Computed values

V2PdNi in Cmmm, No. 65; PBEsol; density of states within about 0.4 eV of the Fermi energy: 0.955 states/eV per atom; VRH shear modulus G: 99.56 GPa; VRH Young's modulus: 260.3 GPa; VRH Poisson's ratio: 0.307; polycrystalline longitudinal elastic wave velocity vl: 6.359 km/s; transverse wave speed cT in a polycrystalline solid: 3.355 km/s